Computed values

the reaction Rh(C2H4)2(Cp)* → Rh(C2H4)2* + (Cp)* on Rh(211) precovered with 7.9 NH per nm² (simulation cell of 1.78 nm² in the surface plane) was studied in harmonic transition-state theory on optB88-vdW//rev-vdW-DF2 (remark: the same calculation in rev-vdW-DF2 missed its lab check on clean surfaces' barriers; may be too fast, as any rise to the separated fragments isn't counted), where its log10 of the forward rate constant in s⁻¹ (200 °C) equals 0.0, its log10 of the forward rate constant in s⁻¹ (300 °C) equals 1.8 and its log10 of the forward rate constant in s⁻¹ (400 °C) equals 3.1.

Within harmonic transition-state theory on rev-vdW-DF2, HCOOH* dissociation to CHOH* + O* on CH2CHCHCH2/Mo(110) with 1.8 CH2CHCHCH2 species/nm² (simulation cell of 1.12 nm² in the surface plane) (remark: this method missed its lab check on clean surfaces' barriers; the layer has a lower arrangement that the search missed; the barrier may be too high, as the path starts above the reactants' lowest state) is found to have a log10 of the forward rate constant in s⁻¹ (200 °C) of 9.0, a log10 of the forward rate constant in s⁻¹ (300 °C) of 9.8, a log10 of the forward rate constant in s⁻¹ (400 °C) of 10.3 and a log10 of the backward rate constant in s⁻¹ (300 °C, per site at unit coverages) of -2.6.